Q: What does LDA give for Ga3BAs4 [P3m1]?
A: The volume is 19.9 Å^3/atom.